Compound  Case  Method  Remark  Reaction energy E_rxn, non-interacting separate adsorbates [eV]
OH* → H* + O* on I-precovered Ru(0001) (5.9 I/nm²)  periodic surface cell of 1.02 square nanometres  optB88-vdW//rev-vdW-DF2  not checked against measurements  -0.17